DFT results

Task: estimate the r²SCAN result for Ir2 Sn1 Y2 in C2/c, no. 15.
Answer: permittivity at 633 nm (ε1) 3.4 and permittivity at 633 nm (ε2) 17

Q: What does r²SCAN give for CaC2-type LuC2?
A: The permittivity at 633 nm (ε1) is -9.8 and the permittivity at 633 nm (ε2) is 0.82.